Computed values

With HSE06, we obtain for a (110)-oriented La5Ag3 surface (space group P4/mmm) (d_slab = 13.3 Å) (remark: doubtful: it includes the strain energy of another functional's geometry) a surface energy γ of 0.72 J/m^2.
With PBEsol, we obtain for the (100) surface of BaI4 (space group P-1) (5.7 Å film) a surface energy γ of 0.14 J/m^2.
Calculations on a (0001)-oriented IrPt3Sb8 surface (space group R-3) (d_slab = 11.2 Å) with HSE06 (remark: doubtful: it includes the strain energy of another functional's geometry) yield a surface energy γ of 1.16 J/m^2.
With PBEsol, we obtain for a (001)-oriented Pd4Cu3Sn2 surface (space group C2/m) (d_slab = 15.9 Å) a surface energy γ of 1.68 J/m^2.
Calculations on a (010)-oriented Ti2NbMo3 surface (space group Amm2) (d_slab = 4.4 Å) with HISS (remark: doubtful: it includes the strain energy of another functional's geometry) yield a surface energy γ of 2.76 J/m^2.
With LDA, we obtain for a (11-20)-oriented CaIrGaAl surface (space group R3m) (d_slab = 8.5 Å) (remark: doubtful: it includes the strain energy of another functional's geometry) a surface energy γ of 1.43 J/m^2.
With r2SCAN, we obtain for a (101)-oriented SrNi4Ga2 surface (space group I4/mcm) (d_slab = 5.2 Å) a surface energy γ of 1.22 J/m^2.
With PET-OMat-S (machine-learned potential), we obtain for the (110) surface of Sc2IrAl (space group P4/mmm) (7.0 Å film) a surface energy γ of 1.36 J/m^2.
Calculations on the (001) surface of Nb3MoRu (space group Cmcm) (9.0 Å film) with PET-OMat-S (machine-learned potential) yield a surface energy γ of 2.38 J/m^2.
Calculations on the (110) surface of PdNiSb (space group F-43m) (4.1 Å film) with HISS (remark: doubtful: it includes the strain energy of another functional's geometry) yield a surface energy γ of 1.15 J/m^2.
Calculations on the (10-11) surface of Y2C electride (space group R-3m) (15.2 Å film) with MS-B86bl (remark: doubtful: it includes the strain energy of another functional's geometry) yield a surface energy γ of 1.15 J/m^2.
Calculations on a (10-10)-oriented ZrOsAs surface (space group P-62m) (d_slab = 22.7 Å) with r²SCAN+SOC (remark: doubtful: it includes the strain energy of another functional's geometry) yield a surface energy γ of 2.08 J/m^2.
With r2SCAN, we obtain for the (110) surface of Ba2Pt3 (space group Cmce) (4.9 Å film) a surface energy γ of 0.92 J/m^2.
Calculations on a (11-20)-oriented ordered InP0.25As0.75 surface (space group R-3m) (d_slab = 4.0 Å) with HSE06 (remark: doubtful: it includes the strain energy of another functional's geometry) yield a surface energy γ of 0.40 J/m^2.
Calculations on a (001)-oriented Pd8Al surface (space group I4/mmm) (d_slab = 5.8 Å) with vdW-DF (remark: doubtful: it includes the strain energy of another functional's geometry) yield a surface energy γ of 1.39 J/m^2.
Calculations on a (100)-oriented MoP2 surface (space group Cmc2_1) (d_slab = 7.8 Å) with HSE06 (remark: doubtful: it includes the strain energy of another functional's geometry) yield a surface energy γ of 2.62 J/m^2.